DFT results

Crystal	Symmetry	Method	Result
trigonal Sn₂Ge₃Si₃	P3m1	DFT-PBEsol	unit-cell parameter a 4.085 angstrom; lattice parameter c 13.48 angstrom; density 4.599 g/cm3; average nearest-neighbor distance 2.476 angstrom; min. Si–1NN distance 2.412 angstrom; first-shell Si bond distance (max.) 2.607 angstrom
hexagonal AgSrAs	P6₃/mmc	MACE-MPA-0 (machine-learned potential)	lowest zone-center optical phonon frequency (negative if imaginary) 57.90 1/cm